Simulation summary

We ran DFT (PBEsol) on Nb5In11 (space group P4mm) and found that its calculated bandgap is 0.0 eV. We ran evGW@r2SCAN on ordered Rb0.5K0.5P3 (space group I422, #97) and found that its calculated bandgap is 3.1 eV. We ran DD-r2SCANH on MgZn2Si2O7 (space group P-42_1m, #113) and found that its calculated bandgap is 5.6 eV. When SnAuSb (space group P2_13, #198) (biaxially strained by +3% in the (001) plane, cell otherwise fixed) is calculated with MS1, the calculated bandgap is 0.0 eV.